Calculated properties

[DFT-r2SCAN] BaTa8Se5 (barium tantalum selenide) (Cmmm, #65): modulus of elasticity in shear = 30 GPa, Young's modulus E = 77 GPa
[r²SCAN+rVV10] Ni2SnAs (nickel tin arsenide) (Pbcm, #57): modulus of elasticity in shear = 55 GPa, Young's modulus E = 145 GPa
[DFT-r2SCAN] YMnBi2 intermetallic (P-3m1, #164): modulus of elasticity in shear = 27 GPa, Young's modulus E = 69 GPa
[DFT-r2SCAN] Mg7VO8 (magnesium vanadium oxide) (Fm-3m, #225): modulus of elasticity in shear = 130 GPa, Young's modulus E = 311 GPa
[DFT-r2SCAN] Ta2WS6 (tantalum tungsten sulfide) (Cm, #8): modulus of elasticity in shear = 28 GPa, Young's modulus E = 69 GPa
[DFT-r2SCAN] CuBe3AlO5 (P3m1): modulus of elasticity in shear = 125 GPa, Young's modulus E = 313 GPa
[DFT-r2SCAN] CaGa2SiAs4 (I-42m, #121): modulus of elasticity in shear = 18 GPa, Young's modulus E = 48 GPa
[DFT-r2SCAN] InAlO3 (indium aluminum oxide) (C2/m, #12): modulus of elasticity in shear = 73 GPa, Young's modulus E = 190 GPa
[r²SCAN+rVV10] MgZn2Be3Te6 (magnesium zinc beryllium telluride) (Pna21, #33): modulus of elasticity in shear = 28 GPa, Young's modulus E = 72 GPa
[DFT-r2SCAN] Hf2W3Ru intermetallic (R-3m, #166): modulus of elasticity in shear = 81 GPa, Young's modulus E = 218 GPa
[DFT-r2SCAN] anti-K2NiF4-type Sr4P2O: modulus of elasticity in shear = 37 GPa, Young's modulus E = 90 GPa
[r²SCAN+U] Ti21W2O48 (titanium tungsten oxide) (P222, #16): modulus of elasticity in shear = 57 GPa, Young's modulus E = 155 GPa